{"compound": "diffusion of the pair of substitutional P and a vacancy on Ni sites along the Σ9 (221)[1-10] symmetric tilt grain boundary in CsCl-type NiAl", "method": "r2SCAN", "remark": "not checked against measurements", "defect segregation energy with respect to bulk NiAl (negative = bound) [eV]": -1.92}